Q: What does HSE06 + spin-orbit coupling give for CdIn4Sb4Se (R3m)?
A: The undoped Seebeck coefficient (c, 300 K) is -235 μV/K, the undoped Seebeck coefficient (c, 600 K) is -198 μV/K and the undoped Seebeck coefficient (c, 900 K) is -186 μV/K.

Q: What does r2SCAN + spin-orbit coupling give for WMo₂Te₄Se₂ (P3m1) (remark: The undoped crystal's own electrons and holes change the coefficient by 10 μV/K or more up to 10¹⁹ per cm³ at 600 K and up to 10²⁰ at 900 K, and the second set's often at heavier doping and lower temperature too. Those values, of which some even have their sign reversed, hang on the gap, and on giving electrons and holes the same relaxation time. r2SCAN usually makes a gap too narrow. HSE06 gives these bands a gap of 0.71 eV)?
A: The undoped Seebeck coefficient (c, 300 K) is 969 μV/K and the undoped Seebeck coefficient (c, 900 K) is -523 μV/K.

Task: estimate the HSE06 + spin-orbit coupling result for Na₂CuAs (Cmcm).
Answer: undoped Seebeck coefficient (a, 600 K) 81 μV/K

Task: estimate the HSE06 + spin-orbit coupling result for ordered InAs₀.₇₅P₀.₂₅ (Pmm2).
Answer: undoped Seebeck coefficient (300 K) -810 μV/K

Q: What does r2SCAN + spin-orbit coupling give for ordered BaTe₀.₅Se₁.₅ (Immm) (remark: The undoped crystal's own electrons and holes change the coefficient by 10 μV/K or more up to 10²¹ per cm³ at 300 K, up to 10²¹ at 600 K and up to 10²¹ at 900 K, and the second set's often at heavier doping and lower temperature too. Those values, of which some even have their sign reversed, hang on the overlap, and on giving electrons and holes the same relaxation time. r2SCAN can close a real gap. HSE06 gives these bands no gap)?
A: The undoped Seebeck coefficient (300 K) is -1 μV/K.

Task: estimate the r2SCAN + spin-orbit coupling result for Y₃AlC₃ (Pmma) (remark: The undoped crystal's own electrons and holes change the coefficient by 10 μV/K or more up to 10²¹ per cm³ at 300 K, up to 10²¹ at 600 K and up to 10²¹ at 900 K, and the second set's often at heavier doping and lower temperature too. Those values, of which some even have their sign reversed, hang on the overlap, and on giving electrons and holes the same relaxation time. r2SCAN can close a real gap. HSE06 gives these bands no gap).
Answer: undoped Seebeck coefficient (600 K) 0 μV/K

Task: estimate the r2SCAN + spin-orbit coupling result for Ti7Sn3O20 (Cmmm).
Answer: undoped Seebeck coefficient (900 K) -124 μV/K

Task: estimate the r2SCAN + spin-orbit coupling result for Ba₃Ga₂Sb₄ (C2/m) (remark: The undoped crystal's own electrons and holes change the coefficient by 10 μV/K or more up to 10²⁰ per cm³ at 300 K, up to 10²¹ at 600 K and up to 10²¹ at 900 K, and the second set's often at heavier doping and lower temperature too. Those values, of which some even have their sign reversed, hang on the overlap, and on giving electrons and holes the same relaxation time. r2SCAN can close a real gap. HSE06 gives these bands no gap).
Answer: undoped Seebeck coefficient (third, 600 K) 8 μV/K

Q: What does HSE06 + spin-orbit coupling give for La2Ti2O5S2 (I4/mmm)?
A: The undoped Seebeck coefficient (a, 900 K) is -136 μV/K.

Q: What does r2SCAN + spin-orbit coupling give for Ba₆Ge₂NF (P2₁/c) (remark: The undoped crystal's own electrons and holes change the coefficient by 10 μV/K or more up to 10¹⁸ per cm³ at 600 K and up to 10¹⁹ at 900 K, and the second set's often at heavier doping and lower temperature too. Those values hang on the gap, and on giving electrons and holes the same relaxation time. r2SCAN usually makes a gap too narrow)?
A: The undoped Seebeck coefficient (900 K) is -18 μV/K.

Q: What does r2SCAN + spin-orbit coupling give for BaAuSb (P6₃/mmc) (remark: The undoped crystal's own electrons and holes change the coefficient by 10 μV/K or more up to 10²⁰ per cm³ at 300 K, up to 10²⁰ at 600 K and up to 10²⁰ at 900 K, and the second set's often at heavier doping and lower temperature too. Those values, of which some even have their sign reversed, hang on the overlap, and on giving electrons and holes the same relaxation time. r2SCAN can close a real gap)?
A: The undoped Seebeck coefficient (c, 600 K) is 20 μV/K and the undoped Seebeck coefficient (c, 900 K) is -25 μV/K.

Task: estimate the r2SCAN + spin-orbit coupling result for CsCuZrSe3 (Cmcm) (remark: The undoped crystal's own electrons and holes change the coefficient by 10 μV/K or more up to 10¹⁹ per cm³ at 600 K and up to 10¹⁹ at 900 K, and the second set's often at heavier doping and lower temperature too. Those values hang on the gap, and on giving electrons and holes the same relaxation time. r2SCAN usually makes a gap too narrow. HSE06 gives these bands a gap of 0.95 eV).
Answer: undoped Seebeck coefficient (900 K) 9 μV/K

Q: What does r2SCAN + spin-orbit coupling give for tungsten disulfide (P6̄m2) (remark: The undoped crystal's own electrons and holes change the coefficient by 10 μV/K or more up to 10¹⁸ per cm³ at 900 K, and the second set's often at heavier doping and lower temperature too. Those values hang on the gap, and on giving electrons and holes the same relaxation time. r2SCAN usually makes a gap too narrow. HSE06 gives these bands a gap of 1.59 eV)?
A: The undoped Seebeck coefficient (600 K) is -190 μV/K.

Q: What does HSE06 + spin-orbit coupling give for MgBe₂P₂ (P3̄m1)?
A: The undoped Seebeck coefficient (a, 600 K) is -162 μV/K.

Q: What does r2SCAN + spin-orbit coupling give for Y₄TiO₄Se₄ (C2/m) (remark: The undoped crystal's own electrons and holes change the coefficient by 10 μV/K or more up to 10¹⁸ per cm³ at 600 K and up to 10²⁰ at 900 K, and the second set's often at heavier doping and lower temperature too. Those values, of which some even have their sign reversed, hang on the gap, and on giving electrons and holes the same relaxation time. r2SCAN usually makes a gap too narrow. HSE06 gives these bands a gap of 1.18 eV)?
A: The undoped Seebeck coefficient (third, 300 K) is 794 μV/K.

Q: What does HSE06 + spin-orbit coupling give for ordered SrTe₀.₈S₀.₂ (I4/mmm)?
A: The undoped Seebeck coefficient (a, 900 K) is -279 μV/K and the undoped Seebeck coefficient (c, 900 K) is -1037 μV/K.

Task: estimate the HSE06 + spin-orbit coupling result for eta-Ta₂N₃.
Answer: undoped Seebeck coefficient (a, 900 K) 9 μV/K

Q: What does r2SCAN + spin-orbit coupling give for MgGa₂Se₂S₂ (R3̄m)?
A: The undoped Seebeck coefficient (a, 900 K) is -843 μV/K and the undoped Seebeck coefficient (c, 900 K) is -1014 μV/K.

Q: What does r2SCAN + spin-orbit coupling give for Zn3In2S6 (P3m1) (remark: The undoped crystal's own electrons and holes change the coefficient by 10 μV/K or more up to 10¹⁹ per cm³ at 600 K and up to 10¹⁹ at 900 K, and the second set's often at heavier doping and lower temperature too. Those values, of which some even have their sign reversed, hang on the gap, and on giving electrons and holes the same relaxation time. r2SCAN usually makes a gap too narrow. HSE06 gives these bands a gap of 0.74 eV)?
A: The undoped Seebeck coefficient (c, 300 K) is -616 μV/K, the undoped Seebeck coefficient (c, 600 K) is -354 μV/K and the undoped Seebeck coefficient (c, 900 K) is -265 μV/K.

Q: What does r2SCAN + spin-orbit coupling give for BaCu₄As₂ (R3̄m) (remark: The undoped crystal's own electrons and holes change the coefficient by 10 μV/K or more up to 10²¹ per cm³ at 300 K, up to 10²¹ at 600 K and up to 10²¹ at 900 K, and the second set's often at heavier doping and lower temperature too. Those values, of which some even have their sign reversed, hang on the overlap, and on giving electrons and holes the same relaxation time. r2SCAN can close a real gap)?
A: The undoped Seebeck coefficient (600 K) is -5 μV/K and the undoped Seebeck coefficient (900 K) is -4 μV/K.

Q: What does r2SCAN + spin-orbit coupling give for ScAl3C3 (P63/mmc) (remark: The undoped crystal's own electrons and holes change the coefficient by 10 μV/K or more up to 10¹⁹ per cm³ at 600 K and up to 10²⁰ at 900 K, and the second set's often at heavier doping and lower temperature too. Those values, of which some even have their sign reversed, hang on the gap, and on giving electrons and holes the same relaxation time. r2SCAN usually makes a gap too narrow. HSE06 gives these bands a gap of 0.74 eV)?
A: The undoped Seebeck coefficient (300 K) is -15 μV/K, the undoped Seebeck coefficient (600 K) is -39 μV/K and the undoped Seebeck coefficient (900 K) is -49 μV/K.

Task: estimate the r2SCAN + spin-orbit coupling result for LaAuSb (P63/mmc) (remark: The undoped crystal's own electrons and holes change the coefficient by 10 μV/K or more up to 10²⁰ per cm³ at 300 K, up to 10²⁰ at 600 K and up to 10²⁰ at 900 K, and the second set's often at heavier doping and lower temperature too. Those values, of which some even have their sign reversed, hang on the overlap, and on giving electrons and holes the same relaxation time. r2SCAN can close a real gap).
Answer: undoped Seebeck coefficient (300 K) 36 μV/K, undoped Seebeck coefficient (600 K) 13 μV/K and undoped Seebeck coefficient (900 K) -2 μV/K

Task: estimate the r2SCAN + spin-orbit coupling result for SrCaZnSbAs (Cmc2₁) (remark: The undoped crystal's own electrons and holes change the coefficient by 10 μV/K or more up to 10¹⁸ per cm³ at 900 K, and the second set's often at heavier doping and lower temperature too. Those values hang on the gap, and on giving electrons and holes the same relaxation time. r2SCAN usually makes a gap too narrow. HSE06 gives these bands a gap of 0.83 eV).
Answer: undoped Seebeck coefficient (300 K) 60 μV/K

Task: estimate the HSE06 + spin-orbit coupling result for copper gallium telluride (P3m1).
Answer: undoped Seebeck coefficient (300 K) -24 μV/K, undoped Seebeck coefficient (600 K) -31 μV/K and undoped Seebeck coefficient (900 K) -55 μV/K

Q: What does HSE06 + spin-orbit coupling give for HgCdSe2 (P3m1)?
A: The undoped Seebeck coefficient (a, 300 K) is -662 μV/K, the undoped Seebeck coefficient (a, 600 K) is -334 μV/K, the undoped Seebeck coefficient (a, 900 K) is -224 μV/K, the undoped Seebeck coefficient (c, 300 K) is -734 μV/K, the undoped Seebeck coefficient (c, 600 K) is -362 μV/K and the undoped Seebeck coefficient (c, 900 K) is -247 μV/K.

Task: estimate the HSE06 + spin-orbit coupling result for Ag₂HgGeSe₂S₂ (Fmm2).
Answer: undoped Seebeck coefficient (600 K) -478 μV/K and undoped Seebeck coefficient (900 K) -316 μV/K

Task: estimate the HSE06 + spin-orbit coupling result for alpha-ZrNI (Pmmn).
Answer: undoped Seebeck coefficient (a, 900 K) 210 μV/K, undoped Seebeck coefficient (b, 900 K) -828 μV/K and undoped Seebeck coefficient (c, 900 K) 1334 μV/K

Q: What does r2SCAN + spin-orbit coupling give for CdBe₄Te₅ (I4̄m2)?
A: The undoped Seebeck coefficient (a, 900 K) is -108 μV/K.

Q: What does HSE06 + spin-orbit coupling give for Ti2FeNiSb2 (R3m)?
A: The undoped Seebeck coefficient (900 K) is 248 μV/K.

Q: What does HSE06 + spin-orbit coupling give for BiSb₃Te₆ (Cm)?
A: The undoped Seebeck coefficient (best conducting, 300 K) is 9 μV/K, the undoped Seebeck coefficient (best conducting, 900 K) is 9 μV/K and the undoped Seebeck coefficient (second, 300 K) is -11 μV/K.

Q: What does HSE06 + spin-orbit coupling give for arsenic triselenide (P1̄)?
A: The undoped Seebeck coefficient (900 K) is -170 μV/K.

Task: estimate the r2SCAN + spin-orbit coupling result for CaSn4Te5 (Immm) (remark: The undoped crystal's own electrons and holes change the coefficient by 10 μV/K or more up to 10¹⁸ per cm³ at 600 K and up to 10¹⁹ at 900 K, and the second set's often at heavier doping and lower temperature too. Those values hang on the gap, and on giving electrons and holes the same relaxation time. r2SCAN usually makes a gap too narrow. HSE06 gives these bands a gap of 0.40 eV).
Answer: undoped Seebeck coefficient (b, 600 K) -19 μV/K and undoped Seebeck coefficient (b, 900 K) -15 μV/K